r2SCAN with a full core hole predicts that an O atom (neighbours In at 2.06 Å (which has 5 O), In at 2.08 Å (4 O), In at 2.09 Å (5 O)) in amorphous In-Zn mixed oxide with a molar In-to-Zn ratio of 1:2 (defect-free quenched configuration #2, spectral broadening 1 eV, measured ZnO peak used as the energy calibration standard) (remark: such values missed their lab check; a learned potential made the glass) has an O K-edge onset energy (σ = 0.25 Mb) of 531.56 eV, an intensity-weighted mean energy of the O K-edge absorption (528–548 eV) of 538.19 eV, a position of the 1st of 2 absorption peaks at the O K edge of 533.2 eV and an absorption peak position E_peak at the O K edge (peak 2 of 2) of 537.1 eV. r2SCAN with a full core hole predicts that an O atom (neighbours Ga at 1.92 Å (which has 5 O), In at 2.08 Å (5 O), In at 2.10 Å (5 O)) in amorphous In-Ga mixed oxide with a molar In-to-Ga ratio of 1:1 (defect-free quenched configuration #6, spectral broadening 1 eV, measured ZnO peak used as the energy calibration standard) (remark: such values missed their lab check; a learned potential made the glass) has an O K-edge onset energy (σ = 0.25 Mb) of 531.45 eV, an intensity-weighted mean energy of the O K-edge absorption (528–548 eV) of 538.59 eV, a position of the 1st of 3 absorption peaks at the O K edge of 533.2 eV, an absorption peak position E_peak at the O K edge (peak 2 of 3) of 539.7 eV and an O K-edge XAS peak energy E_peak (3rd of 3) of 543.4 eV. r2SCAN with a full core hole gives an O atom (neighbours Ga at 1.86 Å (which has 4 O), Ga at 1.91 Å (4 O), Ga at 2.03 Å (4 O); 1.69 Å from the defect) at an O vacancy (charge +2; the missing O was bonded to 3 Ga; nearest metals Ga at 2.2 Å, Ga at 2.3 Å, Ga at 2.3 Å, Ga at 3.4 Å and In at 3.4 Å) in amorphous In-Ga oxide (In:Ga = 1:5) (1 eV broadening, energy scale calibrated to ZnO's measured peak) (remark: such values missed their lab check; a learned potential made the glass) an O K-edge onset energy (σ = 0.25 Mb) of 532.76 eV, an intensity-weighted mean energy of the O K-edge absorption (528–548 eV) of 538.59 eV, a position of the 1st of 2 absorption peaks at the O K edge of 534.0 eV and an absorption peak position E_peak at the O K edge (peak 2 of 2) of 545.3 eV. r2SCAN with half a core hole gives an O atom (neighbours Ga at 1.85 Å (which has 4 O), In at 2.11 Å (5 O), In at 2.13 Å (5 O); 2.42 Å from the defect) at an O vacancy (charge +2; the missing O was bonded to 1 In, 1 Ga and 2 Zn; nearest metals Ga at 2.2 Å, In at 2.4 Å, Zn at 2.7 Å, Zn at 2.9 Å and Ga at 3.3 Å) in amorphous InGaZnO4 (cooled at 270 K/ps) (1 eV broadening, energy scale calibrated to ZnO's measured peak) (remark: such values missed their lab check; a learned potential made the glass) an O K-edge onset energy (σ = 0.25 Mb) of 531.49 eV, an intensity-weighted mean energy of the O K-edge absorption (528–548 eV) of 538.40 eV, a position of the 1st of 3 absorption peaks at the O K edge of 532.7 eV, an absorption peak position E_peak at the O K edge (peak 2 of 3) of 538.9 eV and an O K-edge XAS peak energy E_peak (3rd of 3) of 545.9 eV. r2SCAN with a full core hole gives the mean spectrum of 8 random O atoms in amorphous mixed oxide of indium, gallium and zinc in the atomic proportions 1:4:1 (defect-free quenched configuration #5, spectral broadening 1 eV, measured ZnO peak used as the energy calibration standard) (remark: such values missed their lab check; a learned potential made the glass) an O K-edge onset energy (σ = 0.25 Mb) of 532.37 eV, an intensity-weighted mean energy of the O K-edge absorption (528–548 eV) of 538.60 eV and an O K-edge absorption peak energy (single peak) of 534.5 eV. r2SCAN with half a core hole predicts that a random O atom in amorphous mixed oxide of indium, gallium and zinc in the atomic proportions 1:3:2 (defect-free) (remark: such values missed their lab check; a learned potential made the glass) has a mean O K-edge absorption onset over 64 sites (cross-section threshold 0.25 Mb, 1 eV broadening, calibrated to the measured ZnO peak) of 532.43 eV, an O K-edge XANES onset energy (minimum across 64 sites, 0.25 Mb cross-section criterion, 1 eV broadening, energy scale aligned with the measured ZnO peak) of 531.18 eV, an upper end of the range of oxygen K-edge onsets across 64 sites (defined at 0.25 Mb, 1 eV spectral broadening, energy axis calibrated with the measured ZnO peak) of 533.35 eV, an O K-edge NEXAFS onset scatter (1σ, N = 64 sites) of 0.53 eV, an onset energy of oxygen K-shell absorption (0.25 Mb crossing, 1 eV spectral broadening, calibrated with the measured ZnO peak, average of the 17 atoms with bonds to 2 Ga and 1 Zn) of 532.80 eV and a ⟨E_onset⟩ of the O K edge (mean of 7 sites coordinated to 3 Ga, σ_abs = 0.25 Mb, broadening 1 eV, aligned to exp. ZnO peak) of 533.05 eV. r2SCAN with a full core hole gives an O atom (of a hydroxyl; neighbours Zn at 2.00 Å (which has 4 O), Zn at 2.05 Å (4 O), Zn at 2.34 Å (5 O); H at 0.981 Å; 0.98 Å from the defect) at interstitial H (charge +1; as a hydroxyl; nearest metals Zn at 2.3 Å, Zn at 2.4 Å, Ga at 2.6 Å, Zn at 2.7 Å and Zn at 3.1 Å) in amorphous Ga-Zn oxide (Ga:Zn = 1:2) (1 eV broadening, energy scale calibrated to ZnO's measured peak) (remark: such values missed their lab check; a learned potential made the glass; includes a lasting rearrangement of the glass) an O K-edge onset energy (σ = 0.25 Mb) of 533.60 eV, an intensity-weighted mean energy of the O K-edge absorption (528–548 eV) of 539.34 eV, a position of the 1st of 3 absorption peaks at the O K edge of 536.8 eV, an absorption peak position E_peak at the O K edge (peak 2 of 3) of 539.0 eV and an O K-edge XAS peak energy E_peak (3rd of 3) of 546.2 eV. r2SCAN with a full core hole gives an O atom (neighbours Ga at 1.82 Å (which has 4 O), Ga at 1.85 Å (4 O), Zn at 2.08 Å (4 O)) in amorphous Ga-Zn mixed oxide with a molar Ga-to-Zn ratio of 5:1 (defect-free quenched configuration #7, spectral broadening 1 eV, measured ZnO peak used as the energy calibration standard) (remark: such values missed their lab check; a learned potential made the glass) an O K-edge onset energy (σ = 0.25 Mb) of 532.75 eV, an intensity-weighted mean energy of the O K-edge absorption (528–548 eV) of 538.39 eV, a position of the 1st of 4 absorption peaks at the O K edge of 534.7 eV, an absorption peak position E_peak at the O K edge (peak 2 of 4) of 536.3 eV, an O K-edge XAS peak energy E_peak (3rd of 4) of 539.9 eV and an energy of the 4th of 4 peaks in the oxygen K-edge X-ray absorption spectrum of 544.5 eV. r2SCAN with a full core hole gives an O atom (neighbours In at 2.08 Å (which has 5 O), In at 2.13 Å (6 O), In at 2.27 Å (6 O), In at 2.47 Å (7 O)) in amorphous In-Ga mixed oxide with a molar In-to-Ga ratio of 2:1 (defect-free quenched configuration #8, spectral broadening 1 eV, measured ZnO peak used as the energy calibration standard) (remark: such values missed their lab check; a learned potential made the glass) an O K-edge onset energy (σ = 0.25 Mb) of 531.46 eV, an intensity-weighted mean energy of the O K-edge absorption (528–548 eV) of 538.23 eV, a position of the 1st of 3 absorption peaks at the O K edge of 533.3 eV, an absorption peak position E_peak at the O K edge (peak 2 of 3) of 536.8 eV and an O K-edge XAS peak energy E_peak (3rd of 3) of 547.3 eV. LAK with a full core hole on r2SCAN geometries predicts that an O atom (neighbours Zn at 1.94 Å (which has 4 O), Zn at 2.05 Å (4 O), In at 2.16 Å (6 O), In at 2.33 Å (6 O)) in amorphous In-Zn mixed oxide with a molar In-to-Zn ratio of 2:1 (defect-free quenched configuration #1, spectral broadening 1 eV, measured ZnO peak used as the energy calibration standard) (remark: such values missed their lab check; a learned potential made the glass) has an O K-edge onset energy (σ = 0.25 Mb) of 531.74 eV, an intensity-weighted mean energy of the O K-edge absorption (528–548 eV) of 538.08 eV and an O K-edge absorption peak energy (single peak) of 533.9 eV. r2SCAN with a full core hole gives an O atom (neighbours Ga at 1.88 Å (which has 5 O), Zn at 1.96 Å (5 O), Zn at 2.00 Å (4 O), Zn at 2.13 Å (5 O)) in amorphous Ga-Zn mixed oxide with a molar Ga-to-Zn ratio of 1:1 (defect-free quenched configuration #3, spectral broadening 1 eV, measured ZnO peak used as the energy calibration standard) (remark: such values missed their lab check; a learned potential made the glass) an O K-edge onset energy (σ = 0.25 Mb) of 532.35 eV, an intensity-weighted mean energy of the O K-edge absorption (528–548 eV) of 538.93 eV, a position of the 1st of 2 absorption peaks at the O K edge of 534.5 eV and an absorption peak position E_peak at the O K edge (peak 2 of 2) of 540.1 eV. r2SCAN with half a core hole gives a random O atom in amorphous mixed oxide of indium, gallium and zinc in the atomic proportions 1:1:2 (defect-free) (remark: such values missed their lab check; a learned potential made the glass) an onset energy of oxygen K-shell absorption (0.25 Mb crossing, 1 eV spectral broadening, calibrated with the measured ZnO peak, average of the 3 atoms with bonds to 1 Ga and 3 Zn) of 532.50 eV, a mean O K-edge NEXAFS onset of the 5 sites having 2 In, 1 Ga and 1 Zn as bonded neighbours (threshold of 0.25 Mb, spectra broadened by 1 eV and calibrated to the experimental peak of ZnO) of 532.10 eV, an onset energy of oxygen K-shell absorption (0.25 Mb crossing, 1 eV spectral broadening, calibrated with the measured ZnO peak, average of the 6 atoms with bonds to 2 In and 2 Zn) of 531.54 eV, an onset energy of oxygen K-shell absorption (0.25 Mb crossing, 1 eV spectral broadening, calibrated with the measured ZnO peak, average of the 3 atoms with bonds to 3 In and 1 Zn) of 531.36 eV, a mean O K-edge NEXAFS onset of the 7 sites having 1 In, 1 Ga and 1 Zn as bonded neighbours (threshold of 0.25 Mb, spectra broadened by 1 eV and calibrated to the experimental peak of ZnO) of 531.93 eV and a mean O K-edge NEXAFS onset of the 6 sites having 1 In, 1 Ga and 2 Zn as bonded neighbours (threshold of 0.25 Mb, spectra broadened by 1 eV and calibrated to the experimental peak of ZnO) of 532.18 eV. r2SCAN with half a core hole predicts that an O atom (neighbours Zn at 2.04 Å (which has 4 O), Zn at 2.05 Å (4 O), Zn at 2.07 Å (4 O), In at 2.07 Å (4 O); 2.31 Å from the defect) at an O vacancy (charge +2; the missing O was bonded to 2 In and 2 Zn; nearest metals In at 2.1 Å, In at 2.2 Å, Zn at 2.4 Å, Zn at 2.7 Å and Zn at 3.3 Å) in amorphous In-Zn mixed oxide with a molar In-to-Zn ratio of 1:1 (broadening of 1 eV, energy axis shifted so the ZnO peak matches experiment) (remark: such values missed their lab check; a learned potential made the glass) has an O K-edge onset energy (σ = 0.25 Mb) of 530.66 eV, an intensity-weighted mean energy of the O K-edge absorption (528–548 eV) of 538.46 eV, a position of the 1st of 3 absorption peaks at the O K edge of 536.1 eV, an absorption peak position E_peak at the O K edge (peak 2 of 3) of 538.7 eV and an O K-edge XAS peak energy E_peak (3rd of 3) of 543.7 eV. LAK with a full core hole on r2SCAN geometries predicts that an O atom (neighbours Ga at 1.83 Å (which has 4 O), In at 2.07 Å (5 O), In at 2.18 Å (6 O)) in amorphous In-Ga-Zn oxide (In:Ga:Zn = 5:1:3) (defect-free, quenched sample 5, 1 eV broadening, energy scale calibrated to ZnO's measured peak) (remark: such values missed their lab check; a learned potential made the glass) has an O K-edge onset energy (σ = 0.25 Mb) of 532.21 eV, an intensity-weighted mean energy of the O K-edge absorption (528–548 eV) of 538.06 eV, a position of the 1st of 2 absorption peaks at the O K edge of 534.4 eV and an absorption peak position E_peak at the O K edge (peak 2 of 2) of 537.0 eV. r2SCAN with half a core hole gives an O atom (neighbours Ga at 1.83 Å (which has 4 O), Zn at 2.06 Å (4 O), In at 2.14 Å (5 O), Zn at 2.16 Å (5 O); 2.58 Å from the defect) at an O vacancy (charge +2; the missing O was bonded to 2 In and 1 Ga; nearest metals In at 2.2 Å, Ga at 2.3 Å, In at 2.6 Å, In at 3.0 Å and Ga at 3.4 Å) in amorphous In-Ga-Zn oxide (In:Ga:Zn = 3:2:1) (1 eV broadening, energy scale calibrated to ZnO's measured peak) (remark: such values missed their lab check; a learned potential made the glass) an O K-edge onset energy (σ = 0.25 Mb) of 531.86 eV, an intensity-weighted mean energy of the O K-edge absorption (528–548 eV) of 538.84 eV and an O K-edge absorption peak energy (single peak) of 537.3 eV. LAK with a full core hole on r2SCAN geometries gives an O atom (neighbours Ga at 1.95 Å (which has 5 O), In at 2.14 Å (5 O), In at 2.23 Å (6 O)) in amorphous In-Ga oxide (In:Ga = 1:2) (defect-free, quenched sample 5, 1 eV broadening, energy scale calibrated to ZnO's measured peak) (remark: such values missed their lab check; a learned potential made the glass) an O K-edge onset energy (σ = 0.25 Mb) of 531.35 eV, an intensity-weighted mean energy of the O K-edge absorption (528–548 eV) of 538.32 eV, a position of the 1st of 3 absorption peaks at the O K edge of 534.4 eV, an absorption peak position E_peak at the O K edge (peak 2 of 3) of 538.4 eV and an O K-edge XAS peak energy E_peak (3rd of 3) of 545.2 eV.